DFT results

| formula | case | theory | remark | C_Q(¹⁷O) [MHz] | asymmetry parameter η of the electric field gradient tensor |
|---|---|---|---|---|---|
| amorphous InGaZnO4 | O atom (neighbours Ga at 1.91 Å (which has 4 O), Ga at 1.94 Å (4 O), In at 2.20 Å (5 O), Zn at 2.24 Å (4 O); 3.59 Å from the defect) at an O vacancy (charge 0; the missing O was bonded to 1 In, 1 Ga and 2 Zn; nearest metals Ga at 1.7 Å, Zn at 1.8 Å, Zn at 2.3 Å, In at 2.4 Å and Zn at 3.2 Å) | r²SCAN | such values missed their lab check; a learned potential made the glass | 3.16 | 0.83 |